First-principles data

r²SCAN gives Al3As2Sb (P3m1, trigonal) a ΔEf of -0.47 eV/atom.
OFR2 predicts that TaTi3CN (Imm2, orthorhombic) has a density of states within about 0.2 eV of the Fermi energy of 0.433 states/eV per atom.
r2SCAN+D4 gives ordered ZnSe0.25S0.5Te0.25 (Cm, monoclinic) (+1.2% strain applied along the [100] axis) an elastic strain energy of 0.825 meV/atom and an applied uniaxial stress (σ > 0 for tension) of 0.990 GPa.
r²SCAN predicts that ordered Cd0.25Hg0.25Zn0.5Te (I-4, tetragonal) has a CBM effective mass of 0.07 m₀.
PET-OMat-S (machine-learned potential) predicts that NaPN2 (Fd-3m) has a ΔEf of -0.46 eV/atom.
WC predicts that La3Cd (Pm-3m) (remark: doubtful) has a density of states within about 0.2 eV of the Fermi energy of 1.240 states/eV per atom and an average Fermi velocity of 3.225 10⁵ m/s.
r²SCAN gives Ga7P6Sb (R3m, rhombohedral) (at the lattice parameters of In7P6Sb) (remark: without LO-TO splitting) a highest optical phonon frequency at Γ of 296 cm^-1.
PET-OMAD-S (machine-learned potential) gives B1 cadmium oxide a bulk modulus of 138 GPa. When it is measured, the bulk modulus is 148 GPa (halite, static compression).
r²SCAN predicts that Cu2ZnSiO4 (C2/m) has a wavenumber of the lowest-lying optical phonon at the Brillouin zone centre (negative if imaginary) of 115.8 cm^-1, an average κL at 300 K of 15.19 W m⁻¹ K⁻¹ and an average lattice thermal conductivity of the isotopically pure crystal at 300 K of 15.51 W m⁻¹ K⁻¹.
r2SCAN-L gives ordered Sr0.5Ca0.5Br (R-3m, rhombohedral) a ΔEf of -1.58 eV/atom.
PET-OMat-S (machine-learned potential) gives Ca2IrZnC (P4/mmm) (remark: without LO-TO splitting) a highest optical phonon frequency at Γ of 763 cm^-1.
LAK predicts that Sc2AsO (R-3m, rhombohedral) has a ΔEf of -2.03 eV/atom.
PBE0-1/3 predicts that LaScTa2O8 (C2) has a computed E_gap of 6.98 eV.
GGA-PBEsol gives Y6P3Te2S (C2/m, monoclinic) an atomic volume of 23.8 Å³ per atom.
MACE-MPA-0 (machine-learned potential) gives NbCuZn (Cmcm) a GH of 48.05 GPa, a polycrystalline Young's modulus (Hill) of 129.8 GPa, a Poisson's ratio (Hill) of 0.350, a polycrystalline longitudinal sound velocity of 5.044 km s⁻¹, a S-wave velocity of the polycrystalline material of 2.422 km s⁻¹ and a Debye characteristic temperature from elastic data of 328.8 K.
r²SCAN predicts that NiTi (P21/m) (+2% uniaxial strain along [100]) has a density of states within about 0.2 eV of the Fermi energy of 0.564 states/eV per atom and an average Fermi velocity of 2.709 10⁵ m/s.
GGA-PBEsol gives InGa2P2As (I-4m2, tetragonal) a wavenumber of the lowest-lying optical phonon at the Brillouin zone centre (negative if imaginary) of 69.49 cm^-1.
r²SCAN gives Ca3S2Se (P-3m1) (remark: without LO-TO splitting) a highest optical phonon frequency at Γ of 311 cm^-1.
HISS predicts that Ta6NiPt (Pm-3, cubic) has a GH of 117.7 GPa, a polycrystalline Young's modulus (Hill) of 303.3 GPa, a maximum phonon frequency at Γ (simulation cell) of 288.1 cm^-1, a mixing energy relative to Ta3Pt and Ta3Ni in the Pm-3n structure of -1.142 meV/atom, a Poisson's ratio (Hill) of 0.288 and a polycrystalline longitudinal sound velocity of 4.867 km s⁻¹.
GGA-PBEsol predicts that ZrTi2Ru (P4/mmm, tetragonal) has an atomic volume of 16.6 Å³ per atom.
GGA-PBEsol predicts that HfNiSi (Pnma, orthorhombic) has a Debye characteristic temperature from elastic data of 449.8 K.
r²SCAN predicts that ordered AlP0.5As0.5 (Pmc21, orthorhombic) has a density of 3.060 g cm⁻³, a mean nearest-neighbour distance of 2.393 Å, a lattice constant a of 3.935 Å, a lattice parameter b of 6.815 Å, a unit-cell edge length c of 6.468 Å and an average distance from the As site to its 4 nearest neighbors of 2.449 Å.
GGA-PBEsol gives RbSbTe2 (R-3m, rhombohedral) (remark: doubtful) a hole effective mass (harmonic mean over directions) of 0.864 m₀.
PET-OMat-S (machine-learned potential) gives ordered LiIn0.5Al0.5Se2 (I-4, tetragonal) an elastic modulus C44 of 23.86 GPa, a maximum phonon frequency at Γ (simulation cell) of 350.2 cm^-1, a Poisson's ratio (Hill) of 0.288, a polycrystalline longitudinal sound velocity of 3.807 km s⁻¹, a S-wave velocity of the polycrystalline material of 2.076 km s⁻¹ and a Debye characteristic temperature from elastic data of 234.7 K.
GGA-PBEsol predicts that SrCaAgAs (F-43m, cubic) has a wavenumber of the lowest-lying optical phonon at the Brillouin zone centre (negative if imaginary) of 75.26 cm^-1.
HSE gives Cs2HgPbSe4 (I-4, tetragonal) a ΔEf of -0.72 eV/atom.
GGA-PBEsol gives Nb3C2 (R3m, rhombohedral) (remark: without LO-TO splitting) a highest optical phonon frequency at Γ of 653 cm^-1.
MS1 gives GeSi6C (R3m, rhombohedral) an atomic volume of 18.2 Å³ per atom.
r2SCAN+D4 gives SrZnAl2O5 (C2, monoclinic) a ΔEf of -2.77 eV/atom.
GGA-PBEsol predicts that ruthenium (Pm-3n, cubic) has a density of states within about 0.2 eV of the Fermi energy of 1.333 states/eV per atom.
GGA-PBEsol gives Ga7NAs6 (R3m, rhombohedral) a ΔEf of -0.21 eV/atom.
GGA-PBEsol gives Au3Si (P63/mmc, hexagonal) an atomic volume of 16.7 Å³ per atom.